Simulation summary

titanium niobium molybdenum silicide TiNbMoSi6 (P2, no. 3), +1.2% biaxial strain in the (001) plane by PBEsol => density of states within about 0.2 eV of the Fermi level 0.335 states/eV per atom, energy relative to the unstrained cell 5.332 meV/atom, mean in-plane stress, positive in tension 5.280 GPa
HCrO2 (Pmn21) by r2SCAN (remark: not the ground state) => largest spin moment on one atom 2.922 μB
TiV2NbS8 (Pm) by r2SCAN => largest spin moment on one atom 1.355 μB
Al2As2In3P3 (Cm, no. 8), +1.5% biaxial strain in the (001) plane by PET-OMat-S (machine-learned potential) => energy relative to the unstrained cell 3.732 meV/atom, mean in-plane stress, positive in tension 1.574 GPa
In4SSe2Te (R3m, no. 160), -0.75% biaxial strain in the (0001) plane by PBE+D3(BJ) => lattice constant a 4.043 Å, lattice constant c 50.11 Å, density 5.455 g/cm³, mean distance to the nearest neighbour 2.675 Å, shortest distance from Se to its first shell of neighbours 2.660 Å, longest distance from Se to its first shell of neighbours 2.667 Å
tin strontium ruthenium oxide SnSrRu2O6 (Imm2, no. 44) by SevenNet-0 (machine-learned potential) => bulk modulus 118 GPa
Nb2O5 (Pbam) by r2SCAN+rVV10 (remark: doubtful: it includes the strain energy of another functional's geometry) => formation energy -2.9 eV/atom [experiment: Nb2O5 (phase not stated): formation enthalpy = -462.96 kcal/mol (298 K)]
yttrium lutetium oxide YLuO3 (R3c, no. 161), +1.5% uniaxial strain along [11-20] by PET-MAD-S 1.6+D3(BJ) (machine-learned potential) => energy relative to the unstrained cell 1.879 meV/atom, uniaxial stress, positive in tension 2.931 GPa
layered hexagonal aluminum nitride, -2.4% uniaxial strain along [0001] by MACE-MPA-0+D3(BJ) (machine-learned potential) => energy relative to the unstrained cell 4.281 meV/atom, uniaxial stress, positive in tension -6.063 GPa
ordered In0.6Al0.4Sb (I-4m2, no. 119) by MACE-MPA-0+D3(BJ) (machine-learned potential) => volume 32 Å³/atom
lanthanum aluminate (Imma, no. 74) by PBE (remark: doubtful: it includes the strain energy of another functional's geometry) => formation energy -3.2 eV/atom [experiment: LaAlO3 (R-3c): formation enthalpy = -3.7185 eV/atom (298 K)]
ordered Sn0.5Ge0.5Te (R-3m, no. 166), +1% biaxial strain in the (11-20) plane by PBEsol => lattice constant c 21.40 Å, density 6.449 g/cm³, mean distance to the nearest neighbour 3.019 Å, shortest distance from Ge to its first shell of neighbours 2.980 Å, longest distance from Ge to its first shell of neighbours 3.004 Å, strain normal to the (11-20) plane -0.564 %